Computed values

amorphous InGaZnO4, Zn atom (bonded to 4 O; 3.58 Å from the defect) at an O vacancy holding two H (charge +2; as one H on metal and a hydroxyl; the missing O was bonded to 2 Ga and 1 Zn; nearest metals Ga at 1.8 Å, Ga at 1.9 Å, Zn at 2.5 Å, Zn at 3.9 Å and Ga at 3.9 Å) | r2SCAN (remark: not checked against measurements; a learned potential made the glass; without the cell's charged background, about 0.2 eV higher per unit of positive charge; with the core hole its sign may differ) | initial-state Zn 1s core-level binding energy shift relative to the Zn average in the defect-free film 0.18 eV | initial-state Zn 1s core-level shift (CLS) from the same atom's binding energy in the pristine structure 0.03 eV